DFT results

## GeMo (space group P2_13, cubic), spin-orbit: if heavy
r2SCAN results
r2SCAN logarithmically averaged phonon energy ħω_log, with the spin-orbit coupling correction if any: 13.1 meV
λL (clean limit): 75 nm
r2SCAN superconducting coherence length in the clean limit, including any spin-orbit correction: 23 nm
r2SCAN Fermi-surface spread of the superconducting gap Δk, including any spin-orbit correction: 15 %
electron–phonon coupling constant times mean square phonon energy (r2SCAN, including any spin–orbit correction): 272 meV²